Simulation summary

Compound  Space group  Method  E_f [eV/atom]
Al3PtCu2  Cmmm, #65  DFT (PBEsol)  -0.5
MgGaScSe2Te2  C2  r2SCAN meta-GGA  -1.0